Calculated properties

| Formula | Symmetry | System | Method | Remark | Result |
|---|---|---|---|---|---|
| Fe on Ga's site with added H near the interface of Al2O3 on GaN(0001) | - | 3.4 Å into the GaN from interface 1, the Ga face, (0001), of GaN against Al2O3 | HISS | one site in one model; not checked against measurements | passivation energy referenced to molecular H$_2$ (negative = exothermic, E$_F$ at mid-gap of GaN) 0.13 eV |
| hexafluorobutadiene adsorbed on bare GaN(10-10) | - | coverage 1.01 per nm², intact | HSE06-D3//r²SCAN+rVV10 | not checked against measurements | adsorption energy E$_{ads}$ (negative = exothermic) -3.52 eV |
| α-cristobalite SiO2(101) with 4.9 single silanols per nm² | - | band of the Si-O stretch of OH bonded to Si (2 modes per cell) at the reacting site before the step O-Ru(EtCp)* + N2H4 → O-Ru(NHNH2)* + EtCpH (earlier: Ru(EtCp)(dmpd) binds at O-H and loses dmpd as Hdmpd; dmpd = 2,4-dimethylpentadienyl), 1.6 nm² cell | r²SCAN+rVV10 | - | bond length averaged over the stretching bonds 1.629 Å; Cartesian IFC between the bonded atoms in the bond direction 26.2 eV/Å² |
| ZrSiO4 | I41/amd | N migration by the interstitial mechanism, path: the lowest for long-range travel, charge +3 | DFT-r2SCAN | not checked against measurements | diffusion barrier at -1.5% volume change under isotropic (hydrostatic) strain 2.527 eV; diffusion barrier at +1.5% volume change under isotropic (hydrostatic) strain 2.442 eV; migration energy at -2% biaxial strain in the (001) plane 2.450 eV; migration energy at +2% biaxial strain in the (001) plane 2.526 eV; activation energy for migration in the most favorable orientation, uniaxially stressed along [100] to -1% strain 2.440 eV; activation energy for migration in the most favorable orientation, uniaxially stressed along [100] to +1% strain 2.456 eV |
| vapor-phase conversion of TaHF$_4$ and BH$_3$ into TaH$_2$F$_3$ and BH$_2$F by exchange of ligands | - | - | PBE0-D3(BJ)//ωB97X-D3(BJ) | not checked against measurements | ΔH$_{rxn}$ at 298 K 33.3 kJ/mol |
| amorphous 1:1:4 indium-gallium-zinc oxide | - | In atom (neighbours O at 2.11, 2.18, 2.21, 2.21, 2.22 and 2.53 Å; nearest metal Zn at 2.91 Å; 3.64 Å from the defect) at an O vacancy with one H 3.6 Å away (charge 0; as H on metal; the missing O was bonded to 2 In and 2 Zn; the metals nearest to the vacant site are In at 1.9 Å, In at 2.2 Å, Zn at 2.3 Å, Zn at 2.5 Å and In at 3.5 Å) | DFT-r2SCAN | not checked against measurements; a learned potential made the glass; it may ionize in a larger cell; this method's Ga and In couplings were 30 to 70% too small in two measured radicals; the isotropic part lacks core polarization; this form is never the stable one in HSE06 | isotropic hyperfine parameter a for In-115 43.3 MHz; A$_{min}$(¹¹⁵In) (hyperfine principal value of smallest magnitude) 41.9 MHz; intermediate-magnitude principal value of the ¹¹⁵In hyperfine tensor 42.4 MHz; principal hyperfine parameter A$_{ii}$ of ¹¹⁵In (largest in magnitude) 45.7 MHz |
| bare AlAs (001) slab with a c(4×4)β surface reconstruction | - | reaction H2(g) → H* + H* (dissociative adsorption) at the two atoms of one dimer (bare As and bare As), the dimer is the middle one of its block, 1.28 nm² cell | HSE06-D3(BJ)//r²SCAN+rVV10 | r2SCAN+rVV10 missed its lab check on barriers | activation energy with respect to the adsorbed reactant 2.16 eV; TS energy vs. separated reactants 2.10 eV |
| reaction 13 ZrSi2(s) + Zr(CH3)2Cp2(g) → 14 ZrSi(s) + 12 SiC(s) + 8 H2(g) | - | - | RPBE//rev-vdW-DF2 | this method missed its lab check, putting depositions too far uphill | electronic energy of reaction -2.51 eV; reaction free energy ΔG(T = 200 °C, p$_i$ = 1 bar for each gas) -6.88 eV; reaction free energy ΔG(T = 300 °C, p$_i$ = 1 bar for each gas) -7.46 eV; reaction free energy ΔG(T = 400 °C, p$_i$ = 1 bar for each gas) -8.04 eV |
| SiF$_4$ adsorbed on an amorphous HfO$_2$ surface carrying 6.7 F per nm² | - | coverage 0.84 per nm², intact | r²SCAN+rVV10 | one small patch, and a learned potential made the glass; the surface is metastable, as it has a lower form; a bond of the surface opens | closest bonding distance of adsorbate F to surface Hf 2.15 Å; closest bonding distance of adsorbate Si to surface O 1.64 Å; largest-magnitude change in Si-F bond length on adsorption (signed) 0.202 Å |
| Mo$_2$C (dimolybdenum carbide) | Pbcn | titanium diffusing by the vacancy mechanism, on Mo's site, paired with a vacancy of Mo, axes a < c < b | DFT-r2SCAN | this method missed its lab check | Q at fixed vacancy concentration 2.65 eV |
| the reaction TaH(NH2)Cp2* → Ta(NH2)Cp2* + H* on N-terminated ε-TaN(10-11) | - | - | rev-vdW-DF2 | this method puts whole depositions too far uphill; an adsorbate's ring lies on the surface, and has nearly left its metal | energy of reaction with all species adsorbed separately -0.54 eV |
| Ce-substituted Pca2₁ HfO$_2$, 6.25% of cation sites | - | (001) film at +3% biaxial strain, one quasi-random Hf30Ce2O64 cell, uniform polarization reversal with oxygen crossing the cation planes, through Pbcm | DFT (LDA) | the same calculation in r2SCAN+rVV10 missed its lab check; real films switch at far lower fields | intrinsic coercive field from max. dE/dP along the path, forward switching 15.3 MV/cm; backward intrinsic coercive field (maximum-slope estimate from the switching path) 15.4 MV/cm |
| the reaction CH3CHCH2* → CH2CHCH2* + H* on Rh(100) | - | - | r²SCAN+rVV10//rev-vdW-DF2 | not checked against measurements | energy of reaction with all species adsorbed separately -0.54 eV |
| TiAl$_3$ (titanium trialuminide) | I4/mmm | D022 structure, in tension along [110], other stresses relaxed | DFT-r2SCAN | run without spin, though a magnetic state lies lower at the highest stress | Ti-Al bond length (most elongated bond of this type) under a tensile strain of 12.5% 3.040 Å; Ti-Al bond length (most elongated bond of this type) under a tensile strain of 15% 3.107 Å; Ti-Al bond length (most elongated bond of this type) under a tensile strain of 17.5% 3.175 Å; Ti-Al bond length (most elongated bond of this type) under a tensile strain of 20% 3.242 Å |
| Al$_{0.25}$Ga$_{0.75}$N capped with Si$_3$N$_4$ on its polar surfaces | - | Si atom (bonded to 3 N at 1.70 to 1.77 Å and 1 Se at 2.30 Å; bonded to the added Se; 2.1 Å into the amorphous Si3N4 from the interface at the metal face (0001) of Al0.25Ga0.75N) at an N dangling bond (backed by two Si and one Al) with Se in place of the N (charge +2; 1.4 Å into the amorphous Si3N4 from the interface at the metal face (0001) of Al0.25Ga0.75N) in a stack | DFT-HSE06 | one small model of the interface; includes a wider rearrangement of the stack; its carriers may lie in a trap of the stack's own; a bond of the stack has broken | ground-state intrinsic atomic orbital (IAO) charge on the silicon atom 1.32 e |
| rupture of the Zr–O bond of Zr(OH)$_3$-OZr(OH)$_3$ (a molecular model of ZrO$_2$) on attack by acetic acid in water | - | 3 further explicit waters, etchant at 1 mol/L, a path on which the metal first binds the new group | ωB97M-V/C-PCM//B3LYP-D4 | this method missed its lab check; in ωB97M-V/SMD it lies below a neighboring minimum, so is no barrier from that side; includes the metal's uptake of water; the metal may hold too few waters; forms with a further bridge, which can be much lower, were left out | Gibbs free energy of the second transition state (H transfer) relative to the separated reactants at 25 °C -124.1 kJ/mol |
| reaction Al(CH3)2(Cp)* → Al(CH3)2* + (Cp)* on Al/Cu-terminated θ-CuAl2(101) | - | - | r²SCAN+rVV10//rev-vdW-DF2 | this method puts whole depositions too far uphill | energy of reaction with all species adsorbed separately -0.12 eV |
| (Be, Si)-codoped w-AlN with Be on 4.17% and Si on 4.17% of cation sites | - | stress-free, one quasi-random Al44Be2Si2N48 cell, uniform polarization reversal through the layered hexagonal structure | r²SCAN+rVV10 | this method missed its lab check; real films switch at far lower fields | intrinsic coercive field from max. dE/dP along the path, forward switching 32.2 MV/cm; backward intrinsic coercive field (maximum-slope estimate from the switching path) 32.3 MV/cm |
| Nb$_2$O$_5$ (amorphous) | - | reaction Nb-O + HF → Nb-F + H-O of one molecule with one Nb-O bond, at one 1.9 Å bond picked as typical, with the attacked Nb bonded to 6 O, and the leaving O to 3 Nb at angles of 106° and 131° to the bond | r²SCAN on r²SCAN+rVV10 geometries | not checked against measurements; a learned potential made the glass; other bonds change too; the search is unsure in glasses with a metal | insertion energy of the intact molecule from the gas phase to a site beside the bond in the empty glass -0.30 eV |
| InP (indium phosphide) | F$\bar{4}$3m | phosphorus vacancy at the full screw dislocation, Burgers vector 1/2⟨110⟩, line along ⟨110⟩, core structure: glide set, reconstructed with a double period, one defect per 16.7 Å of line | dielectric-dependent r²SCAN hybrid on r²SCAN geometries | the same calculation in r2SCAN missed its lab check in Si; may include the metastable core's own relaxation | defect–dislocation binding energy for q = +1, positive for attraction 1.64 eV |
| the gas-phase protolysis Al(CH3CH(CH3)O)(CH3)2 + CH3C(O)OH → Al(CH3C(O)O)(CH3)2 + CH3CH(CH3)OH | - | - | ωB97M-V//ωB97X-D3(BJ) | - | ΔH$_{rxn}$ at 298 K -75.0 kJ/mol; Gibbs free energy of the products relative to the reactants at 100 °C and 1 bar -66.8 kJ/mol; Gibbs free energy of the products relative to the reactants at 200 °C and 1 bar -65.5 kJ/mol; Gibbs free energy of the products relative to the reactants at 300 °C and 1 bar -64.4 kJ/mol; Gibbs free energy of the products relative to the reactants at 400 °C and 1 bar -63.4 kJ/mol |
| C | Fd-3m | Re on C's site, charge +1, 2 unpaired electrons | r²SCAN + T-matrix | not checked against measurements; leaves out scattering by the defect's spin or reorientation | f$_{res}$,min from the phonon scattering phase shifts, sharp or broad resonance 4.6 THz |
| InGaZnO$_4$ (IGZO) | P2/m | O$_{i}$-O$_{i}$ pair, with its cations ordered, net spin 1 μB at charge +1 and 0 μB at charge 0 | HISS | one charge is never the lowest (negative U); the pair isn't bound at some charges; such values missed their lab check | energy released on relaxing charge state +1 from the equilibrium geometry of charge state 0 to its own 1.39 eV; energy released on relaxing charge state 0 from the equilibrium geometry of charge state +1 to its own 2.04 eV |
| gaseous MgCp(SiMe3) | - | name: (cyclopentadienyl)(trimethylsilyl)magnesium | B2GP-PLYP-D3(BJ)//ωB97X-D3(BJ) | not checked against measurements; the ion is at best metastable | AEA -0.02 eV; negative-ion vertical detachment energy 0.49 eV |
| gaseous SnCl3(StBu) | - | name: (tert-butanethiolato)trichlorotin | G0W0@ωB97X-D3(BJ)//ωB97X-D3(BJ) | - | binding energy of the occupied level numbered 1 from the HOMO, degenerate sets counted once 9.8 eV |
| amorphous In-Zn oxide (In:Zn = 1:2) | - | O atom (bonded to 2 In and 2 Zn; 2.69 Å from the defect) at an O vacancy with two H 4.1 and 4.2 Å away (charge 0; as two H on metals; the missing O was bonded to 4 In; the metals nearest to the vacant site are In at 2.3 Å, In at 2.6 Å, In at 2.6 Å, In at 2.8 Å and Zn at 3.0 Å) | HSE06 on r²SCAN geometries | such values missed their lab check; a learned potential made the glass | C_Q (e²qQ/h) of ¹⁷O 3.72 MHz |
| CH$_3$NCCH$_2$ adsorbate on Ni$_2$Al$_3$(10$\bar{1}$1), Al-terminated | - | - | r²SCAN+rVV10//rev-vdW-DF2 | the same calculation in rev-vdW-DF2 missed its lab check | E$_{ads}$ (negative if bound) -3.40 eV; formation energy relative to CH$_4$(g), NH$_3$(g) and H$_2$(g) 2.29 eV |
| Me3SiNMe2/bare ZrN(100) | - | coverage 0.73 per nm², intact | r²SCAN+rVV10 | - | deformation energy of the surface 0.06 eV; E$_{def}$(adsorbate) 0.30 eV; interaction energy (E$_{int}$) of the distorted fragments, adsorbate and surface -1.74 eV; dispersion component of the adsorption energy from the nonlocal correlation functional -0.67 eV |
| amorphous 3:1:1 indium-gallium-zinc oxide | - | O atom (bonded to 1 In and 2 Ga; 2.50 Å from the defect) at an O vacancy with one H 2.7 Å away (charge -1; as H on metal; the missing O was bonded to 2 In and 1 Ga; the metals nearest to the vacant site are In at 1.5 Å, Ga at 1.7 Å, In at 2.9 Å, Zn at 3.2 Å and In at 3.3 Å) | LAK on r²SCAN geometries | such values missed their lab check; a learned potential made the glass; metals trap two of the electrons, and in HSE06 such forms are almost never as stable as charge +1; includes a lasting rearrangement of the glass | C_Q (e²qQ/h) of ¹⁷O 4.31 MHz |
| PbZrO$_3$ (lead zirconate) | Pbam | Br$_{O}$ defect, on the 4f site with 2 Zr neighbours at a mean 2.05 Å, in the growth that favours it most, with chemical potentials relative to the elements of -1.92 eV for Br and -2.49 eV for O | r²SCAN with HSE06 band edges | a lower state may be missing; not converged with the cell's size; not checked against measurements | defect formation energy at the valence band maximum (q = +1) 0.82 eV; defect formation energy at the valence band maximum (q = -1) 7.98 eV; defect formation energy at mid-gap 2.74 eV |
| IrO$_2$ (iridium oxide) | P4$_2$/mnm | gallium diffusing by the vacancy mechanism, on Ir's site, paired with a vacancy of Ir | PBEsol on r²SCAN geometries | not checked against measurements; activation energies built on it missed their lab check | activation energy for migration in three dimensions 4.75 eV; E$_{saddle}$,max (solute hops) − E$_{min}$ (solute–vacancy pair) 3.05 eV |
| HF$_2$⁻ attack on a SiH$_2$(OH)-Ge(SiH$_3$)$_3$ cluster representing SiGe with Si–Ge bond rupture in aqueous medium | - | 3 further explicit waters, etchant at 1 mol/L, associative path | r²SCAN-D4/SMD//B3LYP-D4 | this method missed its lab check; the change with temperature is unreliable; rough, as its top isn't a saddle; ωB97M-V's barriers for Ge and SiGe are far above those from measured etch rates | log10 k (Eyring, per bond, k in s⁻¹, 80 °C, 1 M etchant) 5.3 |